Computed values

| Crystal | Symmetry | Functional | E_form [eV per atom] | observed |
|---|---|---|---|---|
| GaCuTe2 | No. 21 | r2SCAN meta-GGA | -0.34 | GaCuTe2 (I-42d): formation enthalpy = -168.2 kJ/mol, or -0.4358 eV/atom |
| ZnCu2Zr | No. 225 | r2SCAN meta-GGA | -0.25 | - |
| MnS | P63/mmc | r²SCAN+rVV10 | -1.11 | MnS (amorphous): formation enthalpy = -213.8 kJ/mol (298 K, pink precipitate) |
| RhLu2La | No. 123 | r2SCAN meta-GGA | -0.48 | - |